HgSnCO (space group R3m), [1-100]–[0001] shear strain: +3.6% by r2SCAN (remark: without LO-TO splitting) → highest zone-center phonon 605 cm-1
Li2NiZrO4 (space group C2/m) by rigid-ion Morse (force field) → volume 10 Å³/atom